Computed values

## Sc4SnBiN2 in P-6m2
DFT (r2SCAN) results
mean Bader basin volume (Sc): 11.0 Å³
mean Bader basin volume (Sn): 31.6 Å³
mean Bader basin volume (Bi): 31.7 Å³
mean Bader basin volume (N): 15.7 Å³

## PPd₂ in Fm3̄m
DFT (r2SCAN) results
mean Bader basin volume (Pd): 16.2 Å³
mean Bader basin volume (P): 13.6 Å³

## CaHIO in C2/m
r2SCAN+rVV10 results
mean Bader basin volume (Ca): 13.5 Å³
mean Bader basin volume (O): 17.5 Å³
mean Bader basin volume (H): 2.9 Å³
mean Bader basin volume (I): 48.4 Å³

## CaRh3Si2 in Imma
DFT (r2SCAN) results
mean Bader basin volume (Ca): 13.2 Å³
mean Bader basin volume (Rh): 19.5 Å³
mean Bader basin volume (Si): 11.8 Å³

## HIO₃ in P2₁2₁2₁
r2SCAN+rVV10 results
mean Bader basin volume (H): 1.5 Å³
mean Bader basin volume (I): 15.1 Å³
mean Bader basin volume (O): 14.4 Å³

## AlGaMgO₄ in Imma
DFT (r2SCAN) results
mean Bader basin volume (Mg): 4.2 Å³
mean Bader basin volume (Ga): 8.7 Å³
mean Bader basin volume (Al): 3.2 Å³
mean Bader basin volume (O): 12.9 Å³

## F₆NaNpTl in P3̄1c
r2SCAN+U results
mean Bader basin volume (Na): 8.3 Å³
mean Bader basin volume (Tl): 32.9 Å³
mean Bader basin volume (Np): 17.1 Å³
mean Bader basin volume (F): 18.7 Å³

## Pu₃Te₈Tl₃U in R3̄m
r2SCAN+rVV10 results
mean Bader basin volume (Tl): 32.8 Å³
mean Bader basin volume (U): 23.2 Å³
mean Bader basin volume (Pu): 23.4 Å³
mean Bader basin volume (Te): 45.0 Å³

## CrPd₂Se₄ in P4₁22
DFT (r2SCAN) results
mean Bader basin volume (Pd): 18.8 Å³
mean Bader basin volume (Cr): 10.7 Å³
mean Bader basin volume (Se): 24.2 Å³

## Cl₁₂Na₂Sr₅ in C2/m
r2SCAN+rVV10 results
mean Bader basin volume (Na): 8.6 Å³
mean Bader basin volume (Sr): 19.1 Å³
mean Bader basin volume (Cl): 34.4 Å³

## Cl₈Pa₂Tl in P1̄
r2SCAN+rVV10 results
mean Bader basin volume (Tl): 29.9 Å³
mean Bader basin volume (Pa): 19.7 Å³
mean Bader basin volume (Cl): 27.2 Å³

## CaRu₂Sb₂ in I4/mmm
DFT (r2SCAN) results
mean Bader basin volume (Ca): 14.9 Å³
mean Bader basin volume (Ru): 21.4 Å³
mean Bader basin volume (Sb): 25.4 Å³

## ordered MgTe₀.₂Se₀.₈ in I4̄m2
r2SCAN+rVV10 results
mean Bader basin volume (Mg): 7.0 Å³
mean Bader basin volume (Te): 55.2 Å³
mean Bader basin volume (Se): 46.0 Å³

## BaMg10Ag2 in Fmmm
DFT (r2SCAN) results
mean Bader basin volume (Ba): 30.4 Å³
mean Bader basin volume (Mg): 17.3 Å³
mean Bader basin volume (Ag): 42.5 Å³

## Ba2Ag2Al3 in C2/m
DFT (r2SCAN) results
mean Bader basin volume (Ba): 31.9 Å³
mean Bader basin volume (Ag): 32.9 Å³
mean Bader basin volume (Al): 24.2 Å³

## C₂₀H₂₂CuO₄ in P1̄
r2SCAN+rVV10 results
mean Bader basin volume (Cu): 11.2 Å³
mean Bader basin volume (H): 6.4 Å³
mean Bader basin volume (C): 9.6 Å³
mean Bader basin volume (O): 15.4 Å³